{"compound": "beta-Si₃N₄", "system": "Ti_Si–V_N pair", "method": "r2SCAN", "binding energy ((Ti_Si–V_N)••• from Ti_Si× + V_N•••, isolated defects minus complex) [eV]": 0.55, "binding energy ((Ti_Si–V_N)• from Ti_Si× + V_N•, isolated defects minus complex) [eV]": 1.02, "binding energy ((Ti_Si–V_N)× from Ti_Si× + V_N×, isolated defects minus complex) [eV]": 1.91, "binding energy ((Ti_Si–V_N)′ from Ti_Si× + V_N′, isolated defects minus complex) [eV]": 2.10, "binding energy ((Ti_Si–V_N)′′ from Ti_Si′ + V_N′, isolated defects minus complex) [eV]": 1.87, "binding energy ((Ti_Si–V_N)′′′ from Ti_Si′ + V_N′′, isolated defects minus complex) [eV]": 1.36}